DFT (r2SCAN) predicts that a neutral Se-site vacancy (site 1 of 4) in a sheet of SnGeBi4Se4Te4 (28-atom cell, from the pure elements) (remark: doubtful: it includes the strain energy of another functional's geometry) has a formation energy E_f of 1.70 eV.
PET-OMat-S (machine-learned potential) predicts that a neutral Bi antisite on the Sb site (site 1 of 3) in a sheet of BiSb3Se6 (20-atom cell, from the pure elements) has a formation energy E_f of -0.31 eV.
DFT (r2SCAN) gives a neutral H interstitial defect in Cu3Ga in P63/mmc, #194 (24-atom cell, Ga-rich) (remark: doubtful: it includes the strain energy of another functional's geometry) a formation energy E_f of 0.80 eV.
DFT (PBE) predicts that a neutral Ge-site vacancy (site 2 of 6) in Ge6Si5C in P3m1, #156 (36-atom cell, from the pure elements) (remark: doubtful: it includes the strain energy of another functional's geometry) has a formation energy E_f of 1.40 eV.
DFT (PBEsol) predicts that a neutral O interstitial in RuO2 in P42/mnm (24-atom cell, Ru-rich) has a formation energy E_f of 4.62 eV.
DFT (PBEsol) predicts that a neutral C vacancy in Ti3AlC in Pm-3m (35-atom cell, from the pure elements) has a formation energy E_f of 2.36 eV.
DFT (PBEsol) predicts that a neutral Sn-site vacancy in BaCdSnH2 in P3m1, #156 (40-atom cell, from the pure elements) has a formation energy E_f of 2.28 eV.
DFT (PBEsol) gives a neutral Ti vacancy (site 2 of 2) in Hf2Ti2NbN5 in R3m (40-atom cell, from the pure elements) a formation energy E_f of 3.12 eV.
PW91 predicts that a neutral Ru-site vacancy in RuBr3 in P63/mcm, #193 (under +1.2% of biaxial strain in the (0001) plane, 24-atom cell, Br-rich) (remark: doubtful: it includes the strain energy of another functional's geometry) has a formation energy E_f of -1.42 eV.
MACE-MPA-0 (machine-learned potential) gives a neutral Al-site vacancy (site 6 of 10) in RhPtCo3Al10 in Pm, #6 (30-atom cell, from the pure elements) a formation energy E_f of 1.93 eV.
MACE-MPA-0 (machine-learned potential) predicts that a neutral O vacancy in CaO in I4/mmm (under +3% of biaxial strain in the (001) plane, 32-atom cell, O-rich) has a formation energy E_f of 6.33 eV.
PET-OMat-S (machine-learned potential) predicts that a neutral Li interstitial in GaAl2N3 in P3m1 (24-atom cell, from the pure elements) has a formation energy E_f of 1.40 eV.